Computed values

CdZn₂S₂Se in #44 by PET-MAD-S 1.6 (machine-learned potential) => energy of formation -0.9 eV/atom
Cs₂AgInBr₃Cl₃ in #65 by PBE (remark: doubtful: it includes the strain energy of another functional's geometry) => energy of formation -1.3 eV/atom